DFT results

According to DFT-r2SCAN, a neutral Sn vacancy in Sr2Cu4SnGe3 (space group P-4m2) (40-atom cell) has an average outward displacement of the defect's nearest neighbors of -0.033 Å and a maximum change in position of a host atom of 0.114 Å.
At the DFT-r2SCAN level, the cubic intermetallic HfTiMoCo(110) surface (space group F-43m) (4.4 Å thick film) shows a surface energy per unit area of 2.24 J/m².
At the DFT-HSE06 level, the tetragonal intermetallic W3Cr2(110) surface (space group P4/mmm) (6.4 Å thick film) shows a computed band gap E_g of 0.00 eV.
At the MACE-MPA-0 (machine-learned potential) level, a neutral Al vacancy (site 2 of 3) in CaAl3Ge (space group P1) (25-atom cell, from the pure elements) (remark: doubtful) shows a defect formation enthalpy ΔH_f of 0.30 eV.
According to DFT-r2SCAN, the neutral Cu interstitial (Cu_i) in hexagonal cesium iridium sulfide (CsIrS2) (space group P63/mmc) (32-atom simulation cell) has a maximum change in position of a host atom of 0.637 Å.
At the HSE12 level, the (101) surface of CuInSn (space group P42/mmc) (3.6 Å film) shows a work function Φ of 4.18 eV.
According to DFT-r2SCAN, Sb substituting for Mn in theta-MnN (space group I4/mmm) (1 in 16) has a cell parameter a of 3.020 Å, a c-axis length of 4.207 Å, a doped-site bond distance d_avg, averaged over the 6 nearest neighbours of 2.101 Å and a relative change in volume per atom of 4.274 %.
According to DFT-HSE06, monoclinic intermetallic WPt3Ni (space group C2/c) has a computed band gap E_g of 0.00 eV.
At the PET-OMat-S (machine-learned potential) level, a Hf-on-Mg substitution (HfMg) in orthorhombic MgCu2SiS4 (space group Pmn21) (1 of 4 replaced) shows a ΔE_sub of 2.04 eV.
At the rMS-RPBEl level, Sb substituting for Cu (site 1 of 2) in Cu3AsS4 (space group Pmn21) (1 in 12) (remark: doubtful: it includes the strain energy of another functional's geometry) shows a ΔE_sub of 1.43 eV.
According to r2SCAN+D3(BJ)-ATM, the (100) surface of SrCuO2 (space group Cmcm) (8.9 Å film) has a density of states N(E) averaged over approximately E_F ± 0.2 eV of 0.264 states/eV per atom.
According to r2SCAN-L, Cl substituting for Cu in LaCuO3 (space group R-3c) (1 in 8) (remark: doubtful: it includes the strain energy of another functional's geometry) has a ΔE_sub of 5.00 eV.
At the DFT (LDA) level, the trigonal intermetallic IrCo3Ni2(11-20) surface (space group P3m1) (6.4 Å thick film) shows a density of states N(E) averaged over approximately E_F ± 0.2 eV of 1.548 states/eV per atom, a spin polarization near E_F of -50.97 % and a largest on-site spin moment of 1.868 μB.
According to DFT-r2SCAN, cubic intermetallic Y2RhPd (space group Fm-3m) has a density of states N(E) averaged over approximately E_F ± 0.2 eV of 0.478 states/eV per atom and a mean magnitude of the group velocity on the Fermi surface of 7.122 10⁵ m/s.
According to DFT-PBEsol, the tetragonal intermetallic Rh4Al(110) surface (space group I4/m) (8.4 Å thick film) has a density of states N(E) averaged over approximately E_F ± 0.2 eV of 1.332 states/eV per atom.
According to rVV10, a freestanding sheet of monoclinic HfPtSe3Te (space group Cm) (2-layer) has a density of states N(E) averaged over approximately E_F ± 0.2 eV of 0.191 states/eV per atom.
At the DFT-PBEsol level, the (100) surface of U2SbN2 (space group I4/mmm) (3.8 Å film) shows a computed band gap E_g of 0.00 eV.
According to DFT-HSE06, P substituting for C (next to 1 H) in ZnC4H2O4 (space group C2/c) (4.17% P) has a computed energy gap between occupied and unoccupied states of 2.259 eV, a cell spin magnetic moment of 1 μB and a largest on-site spin moment of 0.155 μB.
According to DFT-PBEsol, Ca2ZrO4 (space group Pbam) has an isotropic shear modulus μ (Hill approximation) of 71.62 GPa, a Young's modulus E in the Hill approximation of 181.9 GPa, a VRH Poisson's ratio of 0.270, a polycrystalline longitudinal elastic wave velocity v_l of 7.272 km/s and an isotropic aggregate V_S of 4.084 km/s.
According to r2SCAN+D3(BJ), a neutral vacancy on the C sublattice (VC) in rhombohedral YC3O6H3 (space group R3m) (26-atom simulation cell) has a cell spin magnetic moment of 2 μB and a largest on-site spin moment of 1.275 μB.
At the N12-SX level, a thin (100)-oriented layer of zirconium aluminum silicide (Zr2AlSi2) (thickness ≈ 8 Å, indices referred to the ordered cell) shows a computed band gap E_g of 0.00 eV.
According to DFT-r2SCAN, Zn substituting for Cu in CoCuAl (space group F-43m) (1 in 8) (remark: doubtful) has a ΔE_sub of -1.64 eV.
According to DFT (LDA), the neutral H interstitial (H_i) in trigonal cesium iridium palladium oxide (Cs2IrPdO6) (space group P-3m1) (30-atom simulation cell) (remark: not the ground state) has a cell spin magnetic moment of 7.92 μB and a largest on-site spin moment of 1.261 μB.
According to r2SCAN+SOC, the tetragonal intermetallic RuIr4Co3(110) surface (space group P4/mmm) (3.7 Å thick film) has a net magnetization of 1.19 μ_B/atom.